compound; symmetry; system; functional; remark; substitution energy [eV]
CaHfIr; P4/nmm; Nb substituting for Hf, 1 in 8; AM05; doubtful: it includes the strain energy of another functional's geometry; 0.9
tetragonal Sc4CoAl3; #123; Ru_Co, 1 in 4; r2SCAN; -; -0.7